crystal	symmetry	method	volume per atom [Å³ per atom]
Mg4VO5	R-3m	r2SCAN+U	9.4
Pd2PtCd2In	Pmc21	DFT (r2SCAN)	17.2